Simulation summary

## O9Sn2Sr3Zr (space group Cmmm, No. 65), under biaxial strain of +2% in the (010) plane
SCAN results
remark: doubtful
harmonic mean of the directional hole effective masses: 1.217 m_e

## O8SnTi2Zr (space group I-4, No. 82), [001] axis strained uniaxially by +1.2%
DFT-PBEsol results
harmonic mean of the directional hole effective masses: 2.916 m_e
E(ε) − E(0): 0.842 meV atom⁻¹
axial stress under uniaxial loading (tensile positive): 2.425 GPa

## GaHgInTe4 (space group I-4, No. 82), under biaxial strain of +0.75% in the (001) plane
DFT-PBE results
harmonic mean of the directional hole effective masses: 0.167 m_e
E(ε) − E(0): 0.323 meV atom⁻¹
average in-plane stress (σxx + σyy)/2 (tensile > 0): 0.192 GPa

## LiNaNb2O6 (space group R3, No. 146)
GLLB-SC results
harmonic mean of the directional hole effective masses: 3.169 m_e

## ordered Ga0.8In0.2As (space group R3m, No. 160)
LAK results
harmonic mean of the directional hole effective masses: 0.138 m_e

## Sn3GeSi2N8 (space group Pm), +2% biaxial strain in the (100) plane, other dimensions held
DFT-PBE results
remark: doubtful
harmonic mean of the directional hole effective masses: 1.760 m_e

## As3Ga5InP3 (space group Cm, No. 8), ε_biax = -2.25% in the (001) plane, all other strains zero
PBEsol+D3(BJ) results
harmonic mean of the directional hole effective masses: 0.188 m_e

## NbO6Pb2Sc (space group P4/mmm, No. 123)
DFT-r2SCAN results
remark: doubtful
harmonic mean of the directional hole effective masses: 0.499 m_e

## tin(II) oxide (space group Cmc21, No. 36), under 4 GPa pressure
rev-vdW-DF2 results
harmonic mean of the directional hole effective masses: 0.901 m_e

## CdSn5S6 (space group Pm), -0.75% biaxial strain in the (010) plane
DFT-r2SCAN results
harmonic mean of the directional hole effective masses: 0.308 m_e

## F5InOSb (space group C2/m, No. 12), shear strain of +6.75% between the [001] and [010] directions
DFT-PBEsol results
remark: doubtful
harmonic mean of the directional hole effective masses: 2.327 m_e

## ordered Sc0.25In0.75N (space group Pm, No. 6)
mBJ results
harmonic mean of the directional hole effective masses: 0.559 m_e